First-principles data

crystal & symmetry & method & remark & energy of formation [eV/atom] \\
\hline
Ga$_{2}$RaBr$_{6}$ & R3, rhombohedral & r²SCAN+D3(BJ) & - & -1.57 \\
YZnGa3 & I4mm & N12 & doubtful: it includes the strain energy of another functional's geometry & -0.47 \\